First-principles data

- AlPd (#166): r²SCAN elastic stiffness coefficient c33 289.6 GPa, elastic stiffness coefficient c44 47.00 GPa, Hill-averaged Poisson ratio 0.359, speed of sound (longitudinal, polycrystalline) 5.595 km s⁻¹, S-wave velocity of the polycrystalline material 2.624 km s⁻¹, Debye temperature (elastic) 363.1 K